Computed values

Calculations on a V_N–O complex near the interface of SiO2 with Si3N4 (a-Si3N4 side of interface 1, d = 0.7 Å) with HISS (remark: one site in one model; the same calculation in HSE06 missed its lab check) yield an ε(+1/-1) − E_VBM, a-Si3N4 of 3.89 eV.